Calculated properties

At the r²SCAN+rVV10 level, a-C:H (20 at.% H, 2.340 g/cm3) (remark: a learned potential made the glass) shows a harmonic heat capacity (100 K) of 0.125 J/(g K), a harmonic heat capacity (150 K) of 0.273 J/(g K), a harmonic heat capacity (200 K) of 0.446 J/(g K), a harmonic heat capacity (250 K) of 0.627 J/(g K), a harmonic heat capacity (300 K) of 0.807 J/(g K) and a harmonic heat capacity (400 K) of 1.13 J/(g K).